DFT results

| Formula | Functional | Remark | Standard electrode potential vs SHE [V] |
|---|---|---|---|
| half-reaction [TiCl5(H2O)]⁻(aq) + e⁻ ⇌ [TiCl5(H2O)]²⁻(aq) | ωB97M-V/SMD//B3LYP-D4 with no outer waters and a literature proton hydration energy | this method missed its lab check; the method's mean absolute error on like measurements is 0.49 V | 0.46 |
| aqueous half-reaction [Cu(NH3)5(H2O)]³⁺ + e⁻ ⇌ [Cu(NH3)5]²⁺ + H2O | PBE0-D3(BJ)/SMD//B3LYP-D4 with 12 explicit outer waters | the method's mean absolute error on like measurements is 0.19 V | 1.98 |